{"compound": "delafossite silver ferrite", "space_group": "R-3m", "method": "r²SCAN+U", "silver phonon band centre [cm-1]": 119, "iron phonon band centre [cm-1]": 239, "oxygen phonon band centre [cm-1]": 433}
{"compound": "γ-palladium(II) chloride", "method": "r²SCAN+rVV10", "palladium phonon band centre [cm-1]": 155, "chlorine phonon band centre [cm-1]": 217}
{"compound": "Y6WO12", "space_group": "R-3", "method": "DFT (r2SCAN)", "yttrium phonon band centre [cm-1]": 192, "tungsten phonon band centre [cm-1]": 183, "oxygen phonon band centre [cm-1]": 422}
{"compound": "ZrPbSr2O6", "space_group": "P2_1/c", "method": "DFT (r2SCAN)", "strontium phonon band centre [cm-1]": 130, "lead phonon band centre [cm-1]": 148, "zirconium phonon band centre [cm-1]": 229, "oxygen phonon band centre [cm-1]": 367}
{"compound": "InCdSbSe", "space_group": "R3m", "method": "r²SCAN+rVV10", "cadmium phonon band centre [cm-1]": 90, "indium phonon band centre [cm-1]": 122, "antimony phonon band centre [cm-1]": 125, "selenium phonon band centre [cm-1]": 135}
{"compound": "chalcopyrite SnBeN2", "method": "DFT (r2SCAN)", "beryllium phonon band centre [cm-1]": 560, "tin phonon band centre [cm-1]": 195, "nitrogen phonon band centre [cm-1]": 561}
{"compound": "cobalt metaphosphate", "space_group": "C2/c", "method": "r²SCAN+U", "cobalt phonon band centre [cm-1]": 210, "phosphorus phonon band centre [cm-1]": 638, "oxygen phonon band centre [cm-1]": 539}
{"compound": "LaBN2", "space_group": "P-1", "method": "DFT (r2SCAN)", "lanthanum phonon band centre [cm-1]": 133, "boron phonon band centre [cm-1]": 820, "nitrogen phonon band centre [cm-1]": 548}